First-principles data

W(110) (clean surface), surface W atom (bonded to 10 W, and to Cl and W of the adsorbate; 0.1 Å above the adsorbate-free surface's top heavy atom; one of 4 alike) beside reacted WCl6 (split into Cl4W (on W) and 2 × Cl (on W)), adsorbate coverage of 0.88 per nm² by r²SCAN on r²SCAN+rVV10 geometries (remark: other products may be lower) => W Bader charge (ground state) 0.29 e, Bader charge on core-ionised W, counting the hole's positive charge -0.31 e, range of initial-state W 4f7/2 core-level shifts among like atoms (max − min) 0.28 eV